Task: estimate the DFT-PBEsol result for Y4As3Sb (Cmmm).
Answer: density of states within about 0.4 eV of the Fermi level 0.147 states/eV per atom

Q: What does DFT-r2SCAN give for LaSeO3F (P21/m, monoclinic)?
A: The hole mass (harmonic mean over directions) is 2.218 m_e.

Task: estimate the DFT-HSE06 result for ruthenium on the palladium site (site 2 of 2) in D022 NbPd3 (1 in every 27 substituted).
Answer: substitution energy 0.74 eV

Task: estimate the HSE06+D3(BJ) result for the neutral selenium vacancy (site 5 of 7) in InGa7TeSe7 (P1, triclinic) (cell size N_atoms = 32).
Answer: calculated widest gap near the Fermi level 0.706 eV and calculated gap between filled and empty levels 0.706 eV

Task: estimate the DFT (LDA) result for the (001) surface of ZrPd2Cu (Pmmn) (9.7 Å film).
Answer: work function 4.11 eV

Q: What does HSE12s give for a neutral iridium-on-gallium antisite defect (10-fold site) in ScIr2Ga4 (R-3m, rhombohedral) (cell size N_atoms = 49)?
A: The density of states within about 0.4 eV of the Fermi level is 0.327 states/eV per atom.

Q: What does DFT-HSE06 give for CaCu3Si2Ge2O12 (C2/m, monoclinic)?
A: The transverse speed of sound in a polycrystal is 5.263 km/s and the elastic Debye temperature is 840.2 K.

Task: estimate the DFT-HSE06 result for the (001) ZrPtGa2 surface (Pnma, orthorhombic) (4.9 Å thick film).
Answer: work function 4.42 eV